Neutral Te_Se (site 1 of 2) in a sheet of Ga6Se3Te2S (36-atom cell, from the pure elements) was studied in SCAN (remark: doubtful: it includes the strain energy of another functional's geometry), where its energy of formation equals 0.5 eV.
A neutral Al-on-Pb antisite in PbAl2SnO6 (space group R3) (40-atom cell, from the pure elements) was studied in DFT (LDA) (remark: doubtful: it includes the strain energy of another functional's geometry), where its energy of formation equals -2.4 eV.